intermediate in the gas-phase protonolysis reaction Ta(NH2)I4 + NH3 → Ta(NH2)2I3 + HI, singlet, whose only reacting bonds are the old H-N and the new Ta-N by ωB97X-D3(BJ) → entropy with respect to the infinitely separated reactants (298 K, 1 bar) -137.5 J/(mol K), sum of Hirshfeld atomic charges Σq over the fragment from reactant 1 -0.20 e